First-principles data

Crystal  Space group  Case  Theory  Density of electronic states g(E) within roughly 0.4 eV on either side of the Fermi level [states/eV per atom]
ordered HfTa0.5Nb0.5Cr4  P-4m2  (2,2) superlattice  PBEsol  0.748
AlNb  I41/amd  -  r2SCAN  0.338
GaZnPd4Zr2  P-6m2  (2,2) superlattice  MVS  0.574
TaTiIr10  Pmmm  1 + 1 superlattice  r2SCAN-L  0.760